Calculated properties

1. Na2ZnTiS4 (I-4), (112) surface: r2SCAN E_surf 0.42 J/m2
2. InBrF2 (No. 154): HSE06 calculated minimum direct energy gap 2.98 eV
3. Na8As2S (No. 12): r2SCAN+rVV10 elongation of the Wulff shape 1.01, flatness of the equilibrium crystal shape 1.21, fraction of the Wulff shape covered by the predominant {hkl} family 43 %, mean surface energy of the equilibrium morphology 0.39 J/m2, energy of formation for a particle 5 nanometres in size -0.630 eV per atom, degree of sphericity of the equilibrium crystal habit 0.87
4. Ga3Al4SbAs4P2 (No. 44): r2SCAN mass per unit volume 4.15 g/cm³, formation energy with respect to competing phases 25 meV atom⁻¹, E_coh per atom 3.65 eV per atom
5. V3AuC2 (No. 194), NM calculation: r2SCAN mass per unit volume 9.22 g/cm³, E_coh per atom 5.94 eV per atom, DOS at EF 0.446 per eV per atom
6. ScZr3C3 (No. 10): r2SCAN+rVV10 rigidity modulus 121 GPa, Young's modulus 290 GPa
7. AlP (No. 61): r2SCAN+rVV10 mass per unit volume 2.26 g/cm³, formation energy with respect to competing phases 82 meV atom⁻¹, E_coh per atom 4.30 eV per atom [measured: AlP (F-43m): density = 2.42 g/cm³, cohesive energy = 4.21 eV per atom (atomisation enthalpy)]
8. Mn3FeSb4 (No. 164): r2SCAN formation energy from the elements -0.14 eV per atom